According to Boltzmann equation in the hybrid HSE06, with Lu's mass set to 45, Lu4Hf3O12 (P-1) (temperature: 300, mass of: Lu, mass: 45.0) has a coherence fraction κC/κL at 300 K (HSE06 phonon BTE, one element's mass changed) of 26.63 %, a four-phonon scattering fraction for heat-carrying phonons at 300 K (BTE, HSE06, one element's mass changed) of 14.6 %, a κL-weighted median phonon MFP at 300 K (HSE06 BTE, one element's atomic mass modified) of 32.6 nm, an a-axis lattice thermal conductivity at 300 K (BTE, HSE06, atomic mass of one element modified) of 2.89 W/(m·K), a lattice thermal conductivity along the b axis at 300 K from the Boltzmann transport equation in HSE06 with the atomic mass of one element changed of 2.55 W/(m·K) and a c-axis κL at 300 K (HSE06, phonon BTE, one element's mass modified) of 2.17 W/(m·K).

At the r²SCAN level, tetragonal In4ScLa3 (P4/mmm) shows a density of 6.68 g/cm³, an E_hull (compound itself excluded from the hull) of 29 meV atom⁻¹, a cohesive energy (E_coh) of 3.78 eV/atom and a N(EF) of 0.56 per eV per atom.

According to r²SCAN, orthorhombic La4As3Se (Cmmm) has a shear elastic modulus of 43 GPa and a Young's modulus E of 107 GPa.

As measured, As2TeSe2 (amorphous) has an optical gap of 1.0 eV (298 K, glass; edge at 15% transmission, 0.178 cm thick (absorption about 8 cm-1), optical transmission). According to HSE06, rhombohedral As2TeSe2 (R3m) has a calculated energy gap of 0.9 eV.

At the r²SCAN level, tetragonal Ga2GeS (I-42d) shows a maximum directional lattice thermal conductivity at 300 K from the Boltzmann transport equation with r2SCAN of 9.41 W/(m·K).

At the r²SCAN level, monoclinic Sr3Si2As4 (C2/c) shows an E_f of -1.0 eV/atom.

At the HSE06 level, LiZn2InS4 (I-42m) shows a calculated energy gap of 3.3 eV.

At the r²SCAN level, Ta3Cu2 (I4/mmm) shows a density of 14.30 g/cm³, an E_hull (compound itself excluded from the hull) of 38 meV atom⁻¹, a cohesive energy (E_coh) of 6.30 eV/atom and a N(EF) of 0.55 per eV per atom.

According to Boltzmann equation in the hybrid HSE06, tetragonal ordered Cd0.8Zn0.2Te (I-4) (temperature: 300) has an average lattice thermal conductivity at 300 K from the Boltzmann transport equation (HSE06) of 5.19 W/(m·K), a smallest eigenvalue of κ_lat (HSE06, phonon BTE, T = 300 K) of 4.94 W/(m·K), a highest-to-lowest directional ratio of lattice thermal conductivity κl at 300 K obtained by solving the BTE with HSE06 of 1.08, an average frequency-normalised phonon broadening at 300 K at the HSE06 level of 1.7 % and a HSE06 BTE fraction of phonon thermal conductivity arising from intermode tunneling at 300 K of 2.13 %.

At the AMSET without the carriers' screening of phonons (r²SCAN's bands fitted to HSE06's, with spin-orbit coupling) level, monoclinic CdMg2Te3 (Cc) shows an AMSET electron drift mobility at T = 600 K of 94 cm² V⁻¹ s⁻¹, an AMSET power factor at 600 K and optimal electron doping of 3.7 μW/(cm K²), a Seebeck coefficient calculated with AMSET at 600 K and an electron concentration of 10¹⁹ cm⁻³ of -176 μV K⁻¹, a zT_max (n-type, 600 K, assumed κ_lat) of 0.19, an AMSET electron mobility along the second-best axis at 600 K of 92 cm² V⁻¹ s⁻¹ and a polar optical phonon scattering rate of electrons in the pure crystal at 600 K of 95.8 per ps.

At the r²SCAN level, monoclinic vanadyl arsenate (Cc) shows a density of 3.91 g/cm³, an E_hull (compound itself excluded from the hull) of -21 meV atom⁻¹ and a cohesive energy (E_coh) of 4.97 eV/atom.

According to r²SCAN, the orthorhombic FeMnDy (001) surface (Imma) has a WF of 3.0 eV.